| Compound | Symmetry | Case | Method | Remark | Result |
|---|---|---|---|---|---|
| trirutile MgBi2O6 | - | (001) plane strained biaxially by +2% | MACE-MPA-0 (machine-learned potential) | - | average volume per atom 13.7 Å3/atom |
| NiAg4Al5 | P3m1 | (0001) plane strained biaxially by -2% | EAM (force field) | doubtful: it relaxed to a cell whose proportions differ from the given one's by over 8% | average volume per atom 16.0 Å3/atom |
| NbSnPtS6 | P3m1 | 4 GPa | rev-vdW-DF2 | - | average DOS within approximately ±0.2 eV of the Fermi level 0.271 states/eV per atom |
| FePtSe4 | P2_1/c | - | WC | doubtful | average DOS within approximately ±0.4 eV of the Fermi level 0.682 states/eV per atom |